First-principles data

Task: estimate the DD-RSH-CAM result for Ba on In's site in wurtzite InN [P63mc] (remark: this charge state isn't settled).
Answer: distance from the Ba atom to its nearest neighbour, N (charge +1) 2.47 Å, displacement of the Ba atom from the lattice site (charge +1) 0.22 Å, distance from the Ba atom to its nearest neighbour, N (charge 0) 2.48 Å and displacement of the Ba atom from the lattice site (charge 0) 0.22 Å